Calculated properties

Cd2AuAlSe4 (space group I-42m)
functional: DD-RSH-CAM with spin-orbit coupling
calculated energy band gap: 1.61 eV

Mg2HgSe3 (space group Cmc2_1)
functional: DD-RSH-CAM with spin-orbit coupling
calculated energy band gap: 2.83 eV

tavorite LiV(PO4)F
functional: DFT-HSE06
calculated energy band gap: 3.10 eV

γ-TeO2
functional: DFT-HSE06
calculated energy band gap: 4.25 eV
expt.: TeO2 (amorphous): optical gap = 3.79 eV (UV optical absorption)